DFT results

According to HSE06 + Boltzmann transport with a constant mean free path, YRh3B2 (P6/mmm, #191) (at the r2SCAN equilibrium geometry) (remark: the same calculation in r2SCAN missed its lab check; a component's sign depends on the scattering that is assumed; so anisotropic that a polycrystal's value can lie far from the mean) has an ordinary Hall coefficient for B ∥ a and ωcτ ≪ 1 at 295 K (RH < 0 for electrons) of 2.39 ×10⁻¹⁰ m³/C, a low-field ordinary RH (295 K, H ∥ c) of 5.75 ×10⁻¹⁰ m³/C and an orientationally averaged weak-field ordinary Hall coefficient at 295 K of 3.51 ×10⁻¹⁰ m³/C.

At the HSE06 + Boltzmann transport with a constant relaxation time level, TaRuP (Pnma) (r2SCAN structure, axes b < a < c) (remark: the same calculation in r2SCAN missed its lab check on Hall coefficients for a constant mean free path; a component's sign depends on the scattering that is assumed; so anisotropic that a polycrystal's value can lie far from the mean) shows an ordinary Hall coefficient for B ∥ a and ωcτ ≪ 1 at 295 K (RH < 0 for electrons) of -2.42 ×10⁻¹⁰ m³/C, a low-field Hall coefficient R0 for H ∥ b at T = 295 K of -8.51 ×10⁻¹⁰ m³/C, a low-field ordinary RH (295 K, H ∥ c) of -15.3 ×10⁻¹⁰ m³/C and an orientationally averaged weak-field ordinary Hall coefficient at 295 K of -8.74 ×10⁻¹⁰ m³/C.

According to LAK + Boltzmann transport with a constant mean free path, SrAuSi3 (I4mm) (r2SCAN structure) (remark: the same calculation in r2SCAN missed its lab check; so anisotropic that a polycrystal's value can lie far from the mean) has an ordinary Hall coefficient for B ∥ a and ωcτ ≪ 1 at 295 K (RH < 0 for electrons) of 8.09 ×10⁻¹⁰ m³/C, a low-field ordinary RH (295 K, H ∥ c) of 7.18 ×10⁻¹⁰ m³/C and an orientationally averaged weak-field ordinary Hall coefficient at 295 K of 7.79 ×10⁻¹⁰ m³/C.

According to HSE06 + Boltzmann transport with a constant relaxation time, Au2InGa2 (P63/mmc, #194) (at the r2SCAN equilibrium geometry) (remark: the same calculation in r2SCAN missed its lab check on Hall coefficients for a constant mean free path) has an ordinary Hall coefficient for B ∥ a and ωcτ ≪ 1 at 295 K (RH < 0 for electrons) of 0.058 ×10⁻¹⁰ m³/C, a low-field ordinary RH (295 K, H ∥ c) of 1.58 ×10⁻¹⁰ m³/C and an orientationally averaged weak-field ordinary Hall coefficient at 295 K of 0.566 ×10⁻¹⁰ m³/C.

At the r²SCAN + SOC + Boltzmann transport with a constant mean free path level, C15 LaNi2 (Fd-3m) (r2SCAN structure) (remark: the same calculation in r2SCAN missed its lab check) shows a low-field Hall coefficient R0 at T = 295 K of 2.80 ×10⁻¹⁰ m³/C.

According to r²SCAN + SOC + Boltzmann transport with a constant mean free path, Y5Ni2Bi (I4/mcm, #140) (at the r2SCAN equilibrium geometry) (remark: the same calculation in r2SCAN missed its lab check) has an ordinary Hall coefficient for B ∥ a and ωcτ ≪ 1 at 295 K (RH < 0 for electrons) of 3.03 ×10⁻¹⁰ m³/C, a low-field ordinary RH (295 K, H ∥ c) of -6.71 ×10⁻¹⁰ m³/C and an orientationally averaged weak-field ordinary Hall coefficient at 295 K of -0.216 ×10⁻¹⁰ m³/C.

According to r²SCAN + SOC + Boltzmann transport with a constant relaxation time, Ni2NbAl (Fm-3m, #225) (at the r2SCAN equilibrium geometry) (remark: the same calculation in r2SCAN missed its lab check on Hall coefficients for a constant mean free path; the lattice has imaginary phonons at 295 K in one or more functionals) has a low-field Hall coefficient R0 at T = 295 K of 1.42 ×10⁻¹⁰ m³/C.

According to HSE06 + Boltzmann transport with a constant mean free path, Hf2Al3 (Fdd2) (r2SCAN structure, axes c < a < b) (remark: the same calculation in r2SCAN missed its lab check) has an ordinary Hall coefficient for B ∥ a and ωcτ ≪ 1 at 295 K (RH < 0 for electrons) of 4.51 ×10⁻¹⁰ m³/C, a low-field Hall coefficient R0 for H ∥ b at T = 295 K of 2.94 ×10⁻¹⁰ m³/C, a low-field ordinary RH (295 K, H ∥ c) of 5.71 ×10⁻¹⁰ m³/C and an orientationally averaged weak-field ordinary Hall coefficient at 295 K of 4.39 ×10⁻¹⁰ m³/C.

According to PBEsol + Boltzmann transport with a constant mean free path, Lu2MgGe2 (P4/mbm, #127) (at the r2SCAN equilibrium geometry) (remark: the same calculation in r2SCAN missed its lab check) has an ordinary Hall coefficient for B ∥ a and ωcτ ≪ 1 at 295 K (RH < 0 for electrons) of -0.940 ×10⁻¹⁰ m³/C, a low-field ordinary RH (295 K, H ∥ c) of 15.3 ×10⁻¹⁰ m³/C and an orientationally averaged weak-field ordinary Hall coefficient at 295 K of 4.48 ×10⁻¹⁰ m³/C.

At the r²SCAN + Boltzmann transport with a constant relaxation time level, SrPd2Bi2 (P4/nmm) (r2SCAN structure) (remark: this method missed its lab check on Hall coefficients for a constant mean free path; without dispersion, so weakly bound layers or chains may lie too far apart; a component's sign depends on the scattering that is assumed; so anisotropic that a polycrystal's value can lie far from the mean) shows an ordinary Hall coefficient for B ∥ a and ωcτ ≪ 1 at 295 K (RH < 0 for electrons) of 5.59 ×10⁻¹⁰ m³/C, a low-field ordinary RH (295 K, H ∥ c) of -1.03 ×10⁻¹⁰ m³/C and an orientationally averaged weak-field ordinary Hall coefficient at 295 K of 3.39 ×10⁻¹⁰ m³/C.

According to r²SCAN + Boltzmann transport with electron-phonon scattering, Hf2Si (I4/mcm, #140) (remark: this method missed its lab check on Hall coefficients for a constant mean free path; so anisotropic that a polycrystal's value can lie far from the mean) has an ordinary Hall coefficient for B ∥ a and ωcτ ≪ 1 at 295 K (RH < 0 for electrons) of 2.30 ×10⁻¹⁰ m³/C, a low-field ordinary RH (295 K, H ∥ c) of 27.8 ×10⁻¹⁰ m³/C, an orientationally averaged weak-field ordinary Hall coefficient at 295 K of 10.8 ×10⁻¹⁰ m³/C and a phonon-limited μH at 295 K (from directional averages) of 48 cm² V⁻¹ s⁻¹.

At the LAK + Boltzmann transport with a constant mean free path level, YZnSn2 (P4/nmm, #129) (at the r2SCAN equilibrium geometry) (remark: the same calculation in r2SCAN missed its lab check) shows an ordinary Hall coefficient for B ∥ a and ωcτ ≪ 1 at 295 K (RH < 0 for electrons) of 3.50 ×10⁻¹⁰ m³/C, a low-field ordinary RH (295 K, H ∥ c) of 2.08 ×10⁻¹⁰ m³/C and an orientationally averaged weak-field ordinary Hall coefficient at 295 K of 3.03 ×10⁻¹⁰ m³/C.